DFT results

r2SCAN+D3(BJ)-ATM predicts that the Pd5Ag4Zn (110) surface (P4/mmm) (8.0 Å thick) (remark: doubtful: it includes the strain energy of another functional's geometry) has a surface energy of 1.59 J/m2.
vdW-DF-C09 gives the Hf2Nb3TiC6 (100) surface (C2/m) (9.5 Å thick) (remark: doubtful: it includes the strain energy of another functional's geometry) a surface energy of 4.00 J/m2.
r²SCAN predicts that the Hg2ZnTe3 (010) surface (Cc) (20.3 Å thick) has a surface energy of 0.22 J/m2.
MS0 gives the (100) surface of CdSnO3 (Pnma) (11.2 Å film) (remark: doubtful: it includes the strain energy of another functional's geometry) a surface energy of 1.22 J/m2.
PBEsol gives the (100) surface of Nb2Ti3C5 (C2/m) (17.8 Å film) a surface energy of 3.99 J/m2.
PBEsol+SOC gives the (001) surface of SrAgCrTe3 (P21/m) (9.4 Å film) (remark: doubtful: it includes the strain energy of another functional's geometry) a surface energy of 0.43 J/m2.
SevenNet-0 (machine-learned potential) gives the Cd2ZnSSe2 (110) surface (Cmc2_1) (18.6 Å thick) a surface energy of 0.64 J/m2.
r²SCAN predicts that the Co5Pt4 (110) surface (I4/mmm) (11.1 Å thick) has a surface energy of 1.86 J/m2.
BEEF-vdW gives the ZrWCoSi2 (100) surface (I-4m2) (5.6 Å thick) (remark: doubtful: it includes the strain energy of another functional's geometry) a surface energy of 2.11 J/m2.
LDA predicts that the Rh3Pt (100) surface (I4/mmm) (9.5 Å thick) (remark: doubtful: it includes the strain energy of another functional's geometry) has a surface energy of 2.88 J/m2.
PBEsol gives the (100) surface of LaNiGe3 (I4mm) (4.4 Å film) a surface energy of 1.04 J/m2.
r²SCAN gives the (010) surface of Hf2Se3 (P21/m) (7.3 Å film) a surface energy of 0.82 J/m2.
PBEsol predicts that the Zr3Ir2RhAl3 (10-10) surface (P-62m) (18.3 Å thick) has a surface energy of 2.26 J/m2.
HSE06 predicts that the SrCo2N2 (100) surface (I4/mcm) (6.0 Å thick) (remark: doubtful: it includes the strain energy of another functional's geometry) has a surface energy of 1.50 J/m2.
HSE06 gives the Sc3P2 (010) surface (Pnma) (7.5 Å thick) (remark: doubtful: it includes the strain energy of another functional's geometry) a surface energy of 1.67 J/m2.
HSEsol gives the (11-20) surface of LaFe (R-3m) (7.9 Å film) (remark: doubtful: it includes the strain energy of another functional's geometry) a surface energy of 1.00 J/m2.
r²SCAN predicts that the rock-salt lead telluride (110) surface (Fm-3m) (11.4 Å thick) has a surface energy of 0.41 J/m2.
HSE06 gives the TiRu3P2 (110) surface (Pmc2_1) (9.8 Å thick) (remark: doubtful: it includes the strain energy of another functional's geometry) a surface energy of 2.47 J/m2.
SevenNet-l3i5 (machine-learned potential) gives the MoCoP (100) surface (Pnma) (8.6 Å thick) a surface energy of 2.39 J/m2.
r2SCAN+rVV10+SOC predicts that the (010) surface of Pb2CdSe2Te (Immm) (9.1 Å film) (remark: doubtful: it includes the strain energy of another functional's geometry) has a surface energy of 0.40 J/m2.
r2SCAN+SOC gives the ordered Sr1.5Ca0.5Zn (110) surface (P4/mmm) (10.9 Å thick) a surface energy of 0.52 J/m2.
HSE12s gives the (11-20) surface of Zr2WVC4 (R3m) (7.9 Å film) (remark: doubtful: it includes the strain energy of another functional's geometry) a surface energy of 2.87 J/m2.
r²SCAN predicts that the Nb4Au (100) surface (C2/m) (20.2 Å thick) has a surface energy of 3.22 J/m2.
r²SCAN predicts that the Mn2Fe2PdNi3 (110) surface (P4/mmm) (5.6 Å thick) has a surface energy of 1.99 J/m2.